DFT results

compound  space group  functional  heat of formation [eV atom⁻¹]  measured
Y₄N₃S  R-3m  r²SCAN  -2.04  -
RaSiO₃  Pm-3m  r²SCAN  -2.46  -
Mn₅Co₃  Cmmm  r²SCAN  -0.16  -
LuAl₃C₃  Pbca  r2SCAN+rVV10  -0.49  -
Ti4CN2  Cmcm  r²SCAN  -1.43  -
TiW₃P₄  P-6m2  r²SCAN  -0.67  -
Pd(HF₂)F₄  C2/c  r²SCAN  -1.26  -
In₃CrO₆  R-3  r²SCAN  -1.98  -
Sr₃CuMnO₆  C2/c  r2SCAN+U  -2.46  -
Sr₆Y₃Cu₈FeO₂₂  P2/m  r2SCAN+U  -2.14  -
SrCrO(BO₃)  Pnma  r2SCAN+U  -2.81  -
YMn2O5  Pbam  r2SCAN+U  -2.67  -
orthorhombic Cu₃AsS₄  -  r2SCAN+rVV10  -0.29  formation enthalpy -179 kJ/mol (enargite, 298.15 K)
SrCuBi  P6₃/mmc  r²SCAN  -0.64  -
SrCaLaBiO₆  Pc  r²SCAN  -2.65  -
Ti₂Ni₃P₃  Pnma  r²SCAN  -0.98  -
La₄Co  I4₁/amd  r2SCAN+rVV10  -0.03  -
MnV2O5  Cmcm  r²SCAN  -2.48  -
Y2CuGe3  P6/mmm  r2SCAN+rVV10  -0.74  -
La₄Cu₃Bi₈  P-4m2  r²SCAN  -0.68  -
CuAl₃Sb₂Se₂  P-4m2  r²SCAN  -0.45  -
Ti₄Fe  I4/m  r2SCAN+rVV10  -0.05  -
Fe3Ge  Pm-3m  r²SCAN  -0.08  -
In₂ZrSe₃  P2₁/m  r²SCAN  -0.98  -